Computed values

compound & case & method & av. Sc–F bond distance [Å] & average Sc–O distance to the coordinated water molecules [Å] & number of solute–H···OH₂ hydrogen bonds to the outer waters & number of solute–outer water hydrogen bonds with the solute as acceptor \\
\hline
aqueous [ScF3(H2O)3] & octahedral, singlet & B3LYP-D4/C-PCM with 12 explicit outer waters & 1.966 & 2.228 & 6 & 5 \\